First-principles data

With B3LYP-D4/C-PCM with no outer waters, we obtain for [Pt(NO₃)(OH)(H₂O)₂] in aqueous solution (square planar, singlet, ligand bound by 1 O; ligand, in any protonation state: nitrate) a highest harmonic vibrational frequency of 3777 cm^-1. With r²SCAN, we obtain for an O atom (bonded to 1 In, 1 Ga and 1 Zn; 2.64 Å from the defect) at an O vacancy holding one H (charge -1; as H on metal; the missing O was bonded to 4 In; nearest metals In at 1.7 Å, In at 1.8 Å, In at 2.2 Å, In at 2.4 Å and Zn at 3.2 Å) in amorphous 5:1:3 indium-gallium-zinc oxide (remark: not checked against measurements; a learned potential made the glass; it may ionize in a larger cell; metals trap two of the electrons, and in HSE06 such forms are almost never as stable as charge +1; without the cell's charged background, about 0.2 eV higher per unit of positive charge; with the core hole its sign may differ) an O 1s BE shift (initial state only) vs. mean O BE of the defect-free film of -0.31 eV and an initial-state chemical shift of the O 1s XPS binding energy from the same atom's defect-free value of -0.18 eV. With TASK on r2SCAN geometries, we obtain for rutile GeO₂ (P42/mnm) with H at 1.04% of the O positions and a dopant density of 7.5 × 10²⁰ /cm³ (periodic dopants in the neutral charge state, lattice vectors of the r2SCAN-relaxed undoped host, spin-orbit effects omitted) (remark: the same calculation in HSE06 missed its lab check) a ΔEBM (pristine host, rigid-band model, equal electron density) of 0.992 eV, an electron effective mass from the plasma frequency (undoped host, rigid bands, same n) of 0.427 m_e and an unscreened plasma frequency ħω_p (rigid-band model of the undoped host, same electron density) of 1.55 eV. With HSE06 ΔSCF on r2SCAN+rVV10 geometries, we obtain for a W atom (in Cl5W; bonded to 5 Cl, and to O of the surface) of reacted WCl6 (split into Cl5W (on Hf and O) and Cl (on Hf)) on (-111)-oriented monoclinic HfO₂ after surface hydroxylation (2.3 × 10¹⁴ terminal and 2.3 × 10¹⁴ bridging OH groups/cm²) (0.76 nm⁻² coverage) (remark: not checked against measurements; other products may be lower; less sure, as electrons probably drifted into a level that the hole pulls down; less sure for a transition metal in a compound) a ΔBE(W 4f7/2) vs. gas-phase WCl₆ (reference W bonded to 6 Cl) of -2.00 eV. With optB88-vdW//rev-vdW-DF2, we obtain for the reaction W(CH3)* → W* + CH3* on Si-terminated tetragonal WSi2(112) precovered with 14.5 Si per nm² (supercell area of 1.24 nm²) (remark: this method puts whole depositions too far uphill; the surface itself rearranges; an adsorbed state may be short-lived; the search may have missed a lower arrangement of the layer) a ΔE of reaction with adsorbates at infinite separation of -1.05 eV. With LAK with a full core hole on r2SCAN geometries, we obtain for an O atom (neighbours Zn at 1.88 Å (which has 4 O), In at 2.10 Å (5 O), In at 2.13 Å (5 O)) in In-Zn-O in the amorphous phase (In:Zn at. ratio 1:2) (defect-free, melt-quenched sample 4, broadened by 1 eV, energy scale aligned to the experimental peak of ZnO) (remark: such values missed their lab check; a learned potential made the glass) an O K-edge absorption threshold (taken at a cross-section of 0.25 Mb) of 531.61 eV, an absorption-weighted mean photon energy ⟨E⟩ at the O K edge from 528 to 548 eV of 538.18 eV, an energy position of peak 1 of 2 in the O K-edge X-ray absorption near-edge structure of 533.3 eV and an absorption peak position E_peak at the O K edge (peak 2 of 2) of 539.0 eV. Calculations on an O atom (bonded to 3 Ga; 3.64 Å from the defect) at an O vacancy holding one H (charge +1; as H on metal; the missing O was bonded to 3 Ga; nearest metals Ga at 1.9 Å, Ga at 2.2 Å, Ga at 2.6 Å, Ga at 2.7 Å and Ga at 2.9 Å) in non-crystalline Ga₂O₃ with r²SCAN (remark: not checked against measurements; a learned potential made the glass; without the cell's charged background, about 0.2 eV higher per unit of positive charge; with the core hole its sign may differ) yield an O 1s BE shift (initial state only) vs. mean O BE of the defect-free film of -0.11 eV and an initial-state chemical shift of the O 1s XPS binding energy from the same atom's defect-free value of 0.26 eV. With LDA, we obtain for (Mg, Hf)-codoped w-Al₀.₆₇Sc₀.₃₃N with Mg on 4.17% and Hf on 4.17% of cation sites (no applied stress, one quasirandom Al₂₈Sc₁₆Hf₂Mg₂N₄₈ supercell, single-domain homogeneous reversal by way of the h-BN-type structure) (remark: not checked against measurements; probably an upper bound) a barrier height for polarization switching of 22.1 meV per formula unit. Calculations on gaseous LaH(NMe2)2 (name: bis(dimethylamido)hydridolanthanum) with binary-encounter-Bethe (BEB) theory on Hartree-Fock orbitals with an ωB97M-V threshold (remark: not checked against measurements) yield a total electron ionization cross section at 8 eV of 0.0855 Å², a total electron ionization cross section at 10 eV of 1.01 Å², a total electron ionization cross section at 12 eV of 2.40 Å², a total electron ionization cross section at 15 eV of 4.70 Å², a total electron ionization cross section at 20 eV of 9.25 Å² and a total electron ionization cross section at 30 eV of 15.6 Å². With ωB97M-V/SMD//B3LYP-D4 with 12 explicit outer waters, we obtain for [Mn(C₂H₈N₂)(OH)(H₂O)₃]+ in water (octahedral, sextet, ligand bound by 2 amine N; ligand, in any protonation state: ethylenediamine) a net IAO charge on the outer-sphere waters of 0.15 e. Calculations on gaseous GaCl3(thf) (name: trichloro(tetrahydrofuran)gallium) with binary-encounter-Bethe (BEB) theory on G0W0 levels//ωB97X-D3(BJ) (remark: this method missed its lab check) yield a maximum total electron-impact ionization cross section of 24.5 Å². Calculations on the band of the Si-H stretch of SiH bonded to two Cl and Ge (one mode per cell) at the reacting site after the step SiHCl3(g) → SiHCl2* + Cl* (at two bonded surface atoms (bare Ge and bare Ge)) on otherwise hydrogen-terminated Si(110) surface (1.3 nm² surface cell) with PBEsol (remark: not checked against measurements; the product may have lower forms; rough, from few k-points) yield a per-cell infrared absorption intensity summed over x and y in the surface plane of 230 km/mol. Calculations on 3MS on a bare Pd(111) slab (undissociated, 0.95 molecules/nm²) with vdW-DF2 (remark: the same calculation in r2SCAN+rVV10 missed its lab check; at best metastable, as a reacted form is lower in r2SCAN+rVV10) yield an adsorption energy E_ads (negative = exothermic) of -0.47 eV. Calculations on an isolated Ti atom adsorbed at the B-type ledge of Rh(111) (triangular microfacet geometry) with PBEsol yield a nearest-neighbor Rh distance at the step foot of 2.38 Å, an AIM atomic charge at the step's foot of 1.25 e and a size of the Hirshfeld local spin moment at the step foot of 0.00 Bohr magnetons. With r2SCAN+rVV10//rev-vdW-DF2, we obtain for Ru(CH2CHCH2)2(cod) adsorbed on Ru(0001) precovered with 10.1 H per nm² (1.59 nm² cell, cod: 1,5-cyclooctadiene) (remark: the same calculation in rev-vdW-DF2 missed its lab check on clean surfaces; the search may have missed a lower arrangement of the layer) an E_ads (negative if bound) of -1.63 eV. Calculations on HF-induced splitting of Si(OH)₂F-OSi(OH)₃ (SiO₂ model cluster) at its Si–O bond under aqueous conditions (6 extra explicit H2O, [etchant] = 1 M, associative alternative to the lowest pathway found) with ωB97M-V/SMD//B3LYP-D4 (remark: this method missed its lab check) yield a Gibbs energy of activation at 25 °C taken as the largest increase from the reactants or any preceding minimum of 32.7 kJ/mol. Calculations on O vacancy in the vicinity of the a-HfO₂/a-La₂O₃ interface (distance to interface 1 = 3.5 Å, in a-La₂O₃, La coordination number 4) with HSE06 (remark: one site in one model; the glass itself may hold the carrier; the defect moves or rebonds away from this site; includes a wider rearrangement of the stack; not converged with the cell's size; a lower structure may be missing; this method missed its lab check) yield an ε(+2/0) − E_VBM, a-La₂O₃ of 4.13 eV, an Ec − E(+2/0), amorphous La₂O₃ of 0.59 eV, an ε(+2/0) − E_VBM, a-HfO₂ of 4.83 eV and an Ec − E(+2/0), amorphous HfO₂ of 0.72 eV. Calculations on a Nb-on-Y substitution in YAG (YAG) with r2SCAN with HSE06 band edges (remark: less sure for a partly filled d or f shell; the host's gap may be too narrow) yield an E(+/2+) - E_VBM of 2.83 eV, an E_CBM - E(+/2+) of 3.42 eV, an E(0/+) - E_VBM of 4.24 eV and an E_CBM - E(0/+) of 2.01 eV. With r²SCAN, we obtain for a Zn atom (bonded to 4 O at 1.90 to 2.12 Å) in Ga-Zn-O in the amorphous phase (Ga:Zn at. ratio 1:5) (sample 5, generated by quenching, no defect introduced) (remark: such values missed their lab check; a learned potential made the glass) a nuclear quadrupole coupling constant C_Q of ⁶⁷Zn of 23.9 MHz and an asymmetry parameter of the nuclear quadrupole interaction of 0.61. With LAK on r2SCAN geometries, we obtain for an In atom (neighbours O at 2.01, 2.11, 2.16, 2.17 and 2.22 Å; nearest metal Ga at 2.93 Å; 5.87 Å from the defect) at an O vacancy holding one H (charge 0; as H on metal; the missing O was bonded to 1 In, 1 Ga and 1 Zn; nearest metals Ga at 1.7 Å, Zn at 2.2 Å, In at 2.3 Å, Ga at 2.8 Å and Ga at 3.3 Å) in amorphous InGaZnO₄ with a low mass density of 5.53 g cm⁻³ (remark: not checked against measurements; a learned potential made the glass; it may ionize in a larger cell; the isotropic part lacks core polarization; this form is never the stable one in HSE06) an isotropic part of the ¹¹⁵In hyperfine tensor of 173 MHz, a ¹¹⁵In A-tensor principal value (smallest by absolute value) of 170 MHz, a ¹¹⁵In A-tensor principal value (middle by absolute value) of 170 MHz and a ¹¹⁵In hyperfine coupling tensor principal component (largest in magnitude) of 179 MHz. Calculations on a Si₂Ge≡Ge• centre near the SiO₂/relaxed Si₀.₅Ge₀.₅(001) interface (0.9 Å into the Si0.5Ge0.5 from interface 1, total charge 0, reaction: Ge-H + HF → Ge-F + H2) with r²SCAN (remark: one path at one site in one model; not checked against measurements) yield an IS energy vs. isolated neutral passivated site + HF(g) of -0.25 eV, a transition-state energy ETS referenced to the isolated neutral passivated dangling bond and HF(g) of 1.55 eV, an EFS relative to isolated neutral passivated site + HF(g) of 0.63 eV and an energy of the separated products relative to the separated reactants of -0.38 eV. Calculations on N-decorated O vacancy near the interface of amorphous Al₂O₃ on amorphous InGa₃Zn₂O₈ (depth in a-Al₂O₃ = 0.7 Å, relative to interface 1) with HISS (remark: one site in one model; the passivant doesn't stay bonded at the defect; includes a wider rearrangement of the stack; an unsure charge correction; the same calculation in HSE06 missed its lab check) yield an ε(+5/+4) − E_VBM, a-InGa₃Zn₂O₈ of 1.86 eV. With rev-vdW-DF2, we obtain for gaseous Hf(C5H5)2(CH6B)Cl (CH6B has SMILES [BH3-]C) (derived from a hypothetical crystal (space group P21/c, 8 formula units per primitive cell) with the packing of the Zr analogue) a dipole moment of 4.51 D, a mean Hf-Cl bond length of 2.439 Å, a mean Hf-C bond length of 2.501 Å and a mean Hf-B bond length of 2.535 Å. With r2SCAN on HSE06 geometries, we obtain for Be on Al's site next to Ca on Al's site in wurtzite AlN [P63mc] (charge -1, spin 1/2, about C1 symmetry, nucleus: N with 1 Be at 1.80 Å and 3 Al at 1.88 to 1.89 Å, 2.62 Å from the atom with the most spin) a CQ(¹⁴N) of 0.63 MHz and a N↑ − N↓ in the atom's Voronoi cell of 0.120 electrons.